First-principles data

Q: What does LAK on r2SCAN geometries give for an O atom (bonded to 2 In and 2 Zn at 1.95 to 2.24 Å) in amorphous indium zinc oxide with an atomic In:Zn ratio of 2:1 (undefected host, quenched structure no. 8) (remark: such values missed their lab check; a learned potential made the glass)?
A: The quadrupole coupling C_Q of ¹⁷O is 1.70 MHz.

Q: What does HSE06 hybrid DFT give for interstitial O near the interface of HfO2 on Si(001) (0.7 Å into the Si from interface 1, the upper (001) face of Si against HfO2, bonded to 2 Si at charge 0, bonded to 1 Hf + 2 Si at charge -2) (remark: one site in one model; one charge is only metastable; not converged with the cell's size; this method missed its lab check; includes rebonding)?
A: The mass-weighted displacement ΔQ between the charge states (0/-1) is 16.1 amu^½ Å.